Calculated properties

We ran r²SCAN on a (001)-oriented Ru<sub>2</sub>CoAl<sub>2</sub> surface (I4/mmm) (7.0 Å thick layer) (remark: doubtful) and found that its workfunction is 3.3 eV.